First-principles data

[rev-vdW-DF2] TiTa2VC2 (Pm) (remark: doubtful: it includes the strain energy of another functional's geometry): formation energy per atom = -0.61 eV per atom